rhombohedral Ga2Al3As4Sb(11-20) in R3m, 6.1 Å film
functional: DFT-PBEsol
average nearest-neighbor distance ⟨d_NN⟩: 2.470 Å
geometric slab thickness excluding atomic radii: 4.980 Å
shortest interatomic contact: 2.429 Å

fluorite-type PtAl2 in Fm-3m, (111) surface, 13.6 Å film
functional: DFT-PBEsol
average nearest-neighbor distance ⟨d_NN⟩: 2.520 Å
geometric slab thickness excluding atomic radii: 11.39 Å
shortest interatomic contact: 2.484 Å

tetragonal zirconium oxysulfide(100) in P4/nmm, 9.0 Å film
functional: DFT-r2SCAN
average nearest-neighbor distance ⟨d_NN⟩: 2.300 Å
geometric slab thickness excluding atomic radii: 8.569 Å
shortest interatomic contact: 2.013 Å

rhombohedral MgSnAs2(11-20) in R3m, 4.3 Å film
functional: DFT-PBEsol
average nearest-neighbor distance ⟨d_NN⟩: 2.530 Å
geometric slab thickness excluding atomic radii: 3.004 Å
shortest interatomic contact: 2.504 Å

sudburyite (palladium antimonide) in P63/mmc, (10-10) surface, 10.7 Å film
functional: DFT-PBE
average nearest-neighbor distance ⟨d_NN⟩: 2.720 Å
geometric slab thickness excluding atomic radii: 9.135 Å
shortest interatomic contact: 2.707 Å

tetragonal ordered Sn0.5Ge0.5O2(100) in I-4m2, 3.9 Å film
functional: DFT-r2SCAN
average nearest-neighbor distance ⟨d_NN⟩: 1.860 Å
geometric slab thickness excluding atomic radii: 2.505 Å
shortest interatomic contact: 1.774 Å

tetragonal ordered PtCd0.5Zn0.5(110) in P4/mmm, 4.1 Å film
functional: DFT-r2SCAN
average nearest-neighbor distance ⟨d_NN⟩: 2.699 Å
geometric slab thickness excluding atomic radii: 2.429 Å
shortest interatomic contact: 2.632 Å

monoclinic ordered Sb2Se1.5Te1.5(010) in C2/m, 8.3 Å film
functional: DFT-PBEsol
average nearest-neighbor distance ⟨d_NN⟩: 2.676 Å
geometric slab thickness excluding atomic radii: 8.229 Å
shortest interatomic contact: 2.560 Å

hexagonal tungsten phosphide(11-20) in P-6m2, 8.0 Å film
functional: DFT-PBEsol
average nearest-neighbor distance ⟨d_NN⟩: 2.416 Å
geometric slab thickness excluding atomic radii: 6.797 Å
shortest interatomic contact: 2.378 Å

orthorhombic ordered W0.5Mo0.5Si2(110) in Cmme, 3.9 Å film
functional: DFT-PBE
average nearest-neighbor distance ⟨d_NN⟩: 2.406 Å
geometric slab thickness excluding atomic radii: 3.848 Å
shortest interatomic contact: 2.347 Å

monoclinic ordered GeS0.5Te0.5(010) in Cm, 4.0 Å film
functional: DFT-PBEsol
average nearest-neighbor distance ⟨d_NN⟩: 2.522 Å
geometric slab thickness excluding atomic radii: 2.219 Å
shortest interatomic contact: 2.421 Å

orthorhombic sodium cobalt oxide(010) in Pmmn, 8.6 Å film
functional: DFT-PBEsol
average nearest-neighbor distance ⟨d_NN⟩: 1.983 Å
geometric slab thickness excluding atomic radii: 6.817 Å
shortest interatomic contact: 1.848 Å

rhombohedral PbSnSSe(11-20) in R3m, 8.4 Å film
functional: DFT-PBEsol
average nearest-neighbor distance ⟨d_NN⟩: 2.695 Å
geometric slab thickness excluding atomic radii: 6.459 Å
shortest interatomic contact: 2.626 Å

monoclinic GeSi2N4(010) in P21/m, 6.0 Å film
functional: DFT-PBE
average nearest-neighbor distance ⟨d_NN⟩: 1.698 Å
geometric slab thickness excluding atomic radii: 4.971 Å
shortest interatomic contact: 1.616 Å

tetragonal Cs2RbI3(110) in I4/mmm, 3.8 Å film
functional: DFT-PBEsol
average nearest-neighbor distance ⟨d_NN⟩: 3.716 Å
geometric slab thickness excluding atomic radii: 0.000 Å
shortest interatomic contact: 3.664 Å

InGaSe2 in R3m, sheet, 3 layers
functional: PBE+D3(BJ)
average nearest-neighbor distance ⟨d_NN⟩: 2.572 Å
thickness t measured between outermost atomic centres: 21.44 Å
mean spacing of neighbouring layers: 8.157 Å

rhombohedral MoSiC2(11-20) in R3m, 7.8 Å film
functional: DFT-PBE
average nearest-neighbor distance ⟨d_NN⟩: 1.892 Å
geometric slab thickness excluding atomic radii: 6.477 Å
shortest interatomic contact: 1.808 Å

tetragonal Cu2TlTe2(101) in I4/mmm, 3.9 Å film
functional: DFT-PBE
average nearest-neighbor distance ⟨d_NN⟩: 2.635 Å
geometric slab thickness excluding atomic radii: 2.677 Å
shortest interatomic contact: 2.370 Å

Ta4NbC5, (100) film, about 9 Å thick ({211} on the underlying cubic axes), with W for the outermost Ta
functional: DFT-PBE
average nearest-neighbor distance ⟨d_NN⟩: 2.094 Å
thickness t measured between outermost atomic centres: 7.928 Å
first-neighbor distance from a substitutional site to the film's host atoms: 1.985 Å

orthorhombic Mg5ZnO6(010) in Cmmm, 6.3 Å film
functional: DFT-PBEsol
average nearest-neighbor distance ⟨d_NN⟩: 2.096 Å
geometric slab thickness excluding atomic radii: 4.361 Å
shortest interatomic contact: 2.080 Å

rhombohedral ordered PbSe0.5Te0.5(11-20) in R-3m, 9.0 Å film
functional: DFT-PBE
average nearest-neighbor distance ⟨d_NN⟩: 2.940 Å
geometric slab thickness excluding atomic radii: 7.160 Å
shortest interatomic contact: 2.886 Å

trigonal ordered Cd0.5Zn0.5Te(11-20) in P3m1, 4.5 Å film
functional: DFT-PBE
average nearest-neighbor distance ⟨d_NN⟩: 2.666 Å
geometric slab thickness excluding atomic radii: 2.960 Å
shortest interatomic contact: 2.594 Å

orthorhombic PbSn3O8(100) in Cmmm, 10.2 Å film
functional: DFT-PBEsol
average nearest-neighbor distance ⟨d_NN⟩: 2.045 Å
geometric slab thickness excluding atomic radii: 9.530 Å
shortest interatomic contact: 2.000 Å

löllingite-type ruthenium diarsenide(010), 15.4 Å film
functional: DFT-PBEsol
average nearest-neighbor distance ⟨d_NN⟩: 2.409 Å
geometric slab thickness excluding atomic radii: 14.09 Å
shortest interatomic contact: 2.307 Å